First-principles data

Li2NbSbO6 (space group R3)
functional: PBEsol
ΔE_f: -2.2 eV atom⁻¹